We ran AM05 on CoB (Pnma) (+1.5% biaxial strain in the (100) plane) and found that its R(589 nm) is 61.17 %, its optical constant n at 589 nm is 2.744, its optical extinction coefficient at a wavelength of 589 nm is 3.775, its optical constant n at 193 nm is 2.086 and its optical extinction coefficient at a wavelength of 193 nm is 1.964.
When ordered Hf0.5Zr0.5Mo2O8 (C2) is calculated with DFT-PBEsol (remark: doubtful: two programs disagree under PBEsol), the R(589 nm) is 19.75 % and the optical extinction coefficient at a wavelength of 193 nm is 1.236.
When ordered AlZrTe0.5Se0.5 (P4mm) (+2% biaxial strain in the (110) plane) is calculated with DFT-PBEsol, the R(589 nm) is 58.34 %, the optical extinction coefficient at a wavelength of 589 nm is 3.516, the optical constant n at 193 nm is 1.083 and the optical extinction coefficient at a wavelength of 193 nm is 2.476.
When B2 TiRu (Pm-3m) (-1% uniaxial strain along [111]) is calculated with SCAN+rVV10, the R(589 nm) is 59.01 %, the optical constant n at 589 nm is 5.863, the optical extinction coefficient at a wavelength of 589 nm is 3.179, the optical constant n at 193 nm is 0.902 and the optical extinction coefficient at a wavelength of 193 nm is 2.949.
We ran DFT-PBEsol on MnFe4Pd2Ni (P4/mmm) and found that its R(589 nm) is 64.13 %, its optical constant n at 589 nm is 2.993 and its optical constant n at 193 nm is 1.065.
When Ga6As3P2Sb (Cm) (+3% uniaxial strain along [001]) is calculated with DFT (LDA), the R(589 nm) is 44.28 %, the optical constant n at 193 nm is 0.968 and the optical extinction coefficient at a wavelength of 193 nm is 2.436.
When Hf2OF5 (Immm) is calculated with DFT-PBEsol, the R(589 nm) is 0.510 %, the optical constant n at 589 nm is 0.921, the optical extinction coefficient at a wavelength of 589 nm is 0.113, the optical constant n at 193 nm is 1.751 and the optical extinction coefficient at a wavelength of 193 nm is 0.391.
When Nb3WC2N2 (P3m1) is calculated with SCAN, the R(589 nm) is 45.02 %, the optical constant n at 589 nm is 4.285, the optical extinction coefficient at a wavelength of 589 nm is 1.801, the optical constant n at 193 nm is 2.260 and the optical extinction coefficient at a wavelength of 193 nm is 2.407.
When BaCo2Cl6 (P-31m) is calculated with DFT-PBEsol, the R(589 nm) is 12.23 %, the optical constant n at 589 nm is 2.073, the optical extinction coefficient at a wavelength of 589 nm is 0.064, the optical constant n at 193 nm is 2.096 and the optical extinction coefficient at a wavelength of 193 nm is 0.659.
We ran SCAN on TiZrCN (P4mm) and found that its R(589 nm) is 33.52 %, its optical constant n at 589 nm is 2.247, its optical extinction coefficient at a wavelength of 589 nm is 1.726, its optical constant n at 193 nm is 2.083 and its optical extinction coefficient at a wavelength of 193 nm is 1.931.
When ordered Sn0.5Ge0.5S0.25Se0.75 (I4/mmm) (at 4 GPa) is calculated with DFT-r2SCAN, the R(589 nm) is 62.97 %, the optical constant n at 589 nm is 4.876, the optical extinction coefficient at a wavelength of 589 nm is 4.260, the optical constant n at 193 nm is 0.936 and the optical extinction coefficient at a wavelength of 193 nm is 1.673.
When PtNi3Ge2 (P4mm) is calculated with DFT-PBEsol, the R(589 nm) is 53.41 %, the optical constant n at 589 nm is 3.238, the optical extinction coefficient at a wavelength of 589 nm is 3.137, the optical constant n at 193 nm is 1.687 and the optical extinction coefficient at a wavelength of 193 nm is 2.005.
We ran SCAN on Mg4RhPd2Ag (R-3m) and found that its R(589 nm) is 64.85 %, its optical constant n at 589 nm is 1.687, its optical extinction coefficient at a wavelength of 589 nm is 3.461, its optical constant n at 193 nm is 1.008 and its optical extinction coefficient at a wavelength of 193 nm is 1.279.
We ran DFT-r2SCAN on NbPd (P2/m) and found that its R(589 nm) is 62.77 %, its optical constant n at 589 nm is 2.792, its optical extinction coefficient at a wavelength of 589 nm is 3.952, its optical constant n at 193 nm is 1.280 and its optical extinction coefficient at a wavelength of 193 nm is 2.491.
We ran rSCAN on Hf3Ta2WN6 (P3m1) and found that its R(589 nm) is 40.69 %, its optical constant n at 589 nm is 3.108, its optical extinction coefficient at a wavelength of 589 nm is 2.021, its optical constant n at 193 nm is 2.538 and its optical extinction coefficient at a wavelength of 193 nm is 1.574.
When Mo3P2 (P4/mbm) is calculated with DFT-r2SCAN, the R(589 nm) is 67.34 %, the optical constant n at 589 nm is 2.627, the optical extinction coefficient at a wavelength of 589 nm is 4.362, the optical constant n at 193 nm is 2.383 and the optical extinction coefficient at a wavelength of 193 nm is 2.279.
When Al6N2P3As (P3m1) (at 8 GPa) is calculated with DFT-r2SCAN, the R(589 nm) is 24.26 %, the optical constant n at 589 nm is 2.941, the optical extinction coefficient at a wavelength of 589 nm is 0.037, the optical constant n at 193 nm is 2.205 and the optical extinction coefficient at a wavelength of 193 nm is 2.674.
We ran DFT-r2SCAN on AgAuIn8 (C222) and found that its R(589 nm) is 84.16 %, its optical constant n at 589 nm is 1.514, its optical extinction coefficient at a wavelength of 589 nm is 5.647, its optical constant n at 193 nm is 0.473 and its optical extinction coefficient at a wavelength of 193 nm is 1.692.
We ran DFT-PBEsol on Sc2Ti3N4 (P-3m1) (on the lattice of Sc2Zr3N4) and found that its R(589 nm) is 33.10 %, its optical constant n at 589 nm is 2.531, its optical extinction coefficient at a wavelength of 589 nm is 1.633, its optical constant n at 193 nm is 1.949 and its optical extinction coefficient at a wavelength of 193 nm is 2.201.
When VAgCd2 (P4/mmm) (on the lattice of VCuCd2) is calculated with DFT-PBEsol, the R(589 nm) is 60.11 %, the optical constant n at 589 nm is 3.675, the optical extinction coefficient at a wavelength of 589 nm is 3.872, the optical constant n at 193 nm is 0.919 and the optical extinction coefficient at a wavelength of 193 nm is 2.065.
When Pd6Cu2B (Fm-3m) (+3% biaxial strain in the (001) plane) is calculated with DFT-r2SCAN, the R(589 nm) is 63.83 %, the optical constant n at 589 nm is 2.085, the optical extinction coefficient at a wavelength of 589 nm is 3.679 and the optical extinction coefficient at a wavelength of 193 nm is 1.481.
When TiP-type HfAs (P6_3/mmc) (+2% biaxial strain in the (0001) plane) is calculated with DFT-PBEsol, the R(589 nm) is 47.31 %, the optical constant n at 589 nm is 2.791, the optical extinction coefficient at a wavelength of 589 nm is 2.611, the optical constant n at 193 nm is 1.867 and the optical extinction coefficient at a wavelength of 193 nm is 2.413.
When NbAg3 (P4/nmm) is calculated with DFT-PBEsol, the R(589 nm) is 66.47 %, the optical constant n at 589 nm is 2.161, the optical extinction coefficient at a wavelength of 589 nm is 3.973, the optical constant n at 193 nm is 0.967 and the optical extinction coefficient at a wavelength of 193 nm is 1.772.
We ran DFT-PBEsol on Rb2PtF5 (P4/mmm) (remark: doubtful: the k-mesh, or the interpolation on it, may be too coarse) and found that its R(589 nm) is 23.95 %, its optical constant n at 589 nm is 0.355 and its optical extinction coefficient at a wavelength of 589 nm is 0.179.
When antiperovskite Co4N (at 8 GPa) is calculated with DFT-PBEsol, the R(589 nm) is 56.34 %, the optical constant n at 589 nm is 2.442, the optical extinction coefficient at a wavelength of 589 nm is 3.244, the optical constant n at 193 nm is 1.598 and the optical extinction coefficient at a wavelength of 193 nm is 1.747.
When InTeS (P21/c) is calculated with DFT-PBEsol, the R(589 nm) is 38.10 %, the optical constant n at 589 nm is 2.556, the optical extinction coefficient at a wavelength of 589 nm is 1.968, the optical constant n at 193 nm is 1.522 and the optical extinction coefficient at a wavelength of 193 nm is 2.210.
When HfNbPtS6 (P3m1) (+1% uniaxial strain along [11-20]) is calculated with r2SCAN+D3(BJ), the R(589 nm) is 36.11 %, the optical constant n at 589 nm is 3.707, the optical extinction coefficient at a wavelength of 589 nm is 1.027, the optical constant n at 193 nm is 2.190 and the optical extinction coefficient at a wavelength of 193 nm is 1.812.
We ran DFT-HSE06 on Cs5AuO2S (P4/mmm) and found that its R(589 nm) is 9.503 %, its optical constant n at 589 nm is 1.891, its optical extinction coefficient at a wavelength of 589 nm is 0.000, its optical constant n at 193 nm is 1.591 and its optical extinction coefficient at a wavelength of 193 nm is 0.525.
When MoIr (Pnma) is calculated with DFT-PBEsol, the R(589 nm) is 59.84 % and the optical constant n at 193 nm is 1.174.
We ran DFT-r2SCAN on Ba3In2O6 (I4/mmm) (-2.4% biaxial strain in the (001) plane) (remark: doubtful) and found that its R(589 nm) is 14.13 % and its optical constant n at 589 nm is 2.205.
We ran WC on TaPt (Pm-3m) and found that its R(589 nm) is 80.97 %, its optical constant n at 589 nm is 0.655, its optical extinction coefficient at a wavelength of 589 nm is 3.320, its optical constant n at 193 nm is 1.679 and its optical extinction coefficient at a wavelength of 193 nm is 2.603.
When TaCoNi2 (Amm2) is calculated with DFT-PBEsol, the R(589 nm) is 61.72 %, the optical extinction coefficient at a wavelength of 589 nm is 4.078 and the optical constant n at 193 nm is 1.177.